Simulation summary

We ran DFT-HSE06 on hexagonal Al2SnN (P63/mmc) (remark: doubtful: it includes the strain energy of another functional's geometry) and found that its E_f is -0.13 eV/atom.

When KBiSn2O6 (R3) is calculated with DSH, the calculated Eg is 3.86 eV.

When trigonal Ti3SbO2 (P-3m1) (under 9 GPa) is calculated with DFT-r2SCAN, the average DOS within approximately ±0.2 eV of the Fermi level is 0.748 states/eV per atom.

We ran WC on monoclinic TiWAl6 (C2/m) (+1% axial strain along [100] at fixed cross-section) and found that its average DOS within approximately ±0.2 eV of the Fermi level is 0.242 states/eV per atom.

We ran optB88-vdW on monoclinic TiNi2Al5 (Cm) (remark: doubtful: it includes the strain energy of another functional's geometry) and found that its E_f is -0.36 eV/atom.

When monoclinic Ti3Si4 (C2/m) is calculated with DFT-PBEsol, the E_f is -0.38 eV/atom.

We ran DFT-r2SCAN on monoclinic ordered Mg2Cd0.5Hg0.5SnSe4 (Pm) and found that its theoretical density is 4.720 g cm⁻³, its mean nearest-neighbor separation is 2.634 Å, its lattice parameter along the a axis is 7.304 Å, its unit-cell parameter b is 4.220 Å, its unit-cell edge length c is 14.60 Å and its angle between the a and c axes of the conventional cell is 90.02 °.

When monoclinic HfZr2S6 (C2/m) is calculated with HSE12s, the calculated min. direct gap is 1.776 eV.